Si(100)-p(2×2) + 13.5 Cl/nm², adsorbed on the bare buckled-dimer surface, reaction 1/2 Cl2(g) → Cl(surface), surface unit cell of 1.18 nm² / HSE06//r2SCAN+rVV10 (remark: r2SCAN+rVV10 missed its lab check on metals; a rebuilt layer, which a real surface needn't reach) / mean reaction energy between zero coverage and this coverage -2.00 eV / mean differential reaction energy over the coverage step from 10.2 per nm² to this coverage -1.52 eV
monolayer MoS2, after adsorbing 2.9 F per nm², reaction HF(g) → F(surface) + 1/2 H2(g), 1.40 nm² cell / r2SCAN+rVV10 (remark: not checked against measurements; a rebuilt layer, which a real surface needn't reach; its electronic state is in doubt) / mean reaction energy between zero coverage and this coverage 1.45 eV